{"compound": "TaNb3AsP3", "space_group": "Pmm2", "system": "+1.5% uniaxial strain along [100], other dimensions held", "method": "DFT (PBEsol)", "average nearest-neighbor distance ⟨dNN⟩ [Å]": 2.538, "minimum first-shell coordination distance d_min of Ta [Å]": 2.526, "longest Ta bond length in the first coordination shell [Å]": 2.554}
{"compound": "TiIn", "space_group": "Pm-3m", "system": "on the lattice of HfIn", "method": "DFT (PBEsol)", "average nearest-neighbor distance ⟨dNN⟩ [Å]": 3.014, "average distance from the Ti site to its 8 nearest neighbors [Å]": 3.014}
{"compound": "K₂TlInO₂Se₂", "space_group": "#25", "system": "+2.4% shear deformation between [100] and [001]", "method": "DFT (PBEsol)", "average nearest-neighbor distance ⟨dNN⟩ [Å]": 2.381, "minimum first-shell coordination distance d_min of Se [Å]": 2.581, "longest Se bond length in the first coordination shell [Å]": 2.641}
{"compound": "MgHfHg₆", "space_group": "#187", "system": "uniaxial strain ∥ [0001]: -2.25%, transverse dimensions constant", "method": "DFT (r2SCAN)", "average nearest-neighbor distance ⟨dNN⟩ [Å]": 2.967, "minimum first-shell coordination distance d_min of Hg [Å]": 2.962, "longest Hg bond length in the first coordination shell [Å]": 3.307}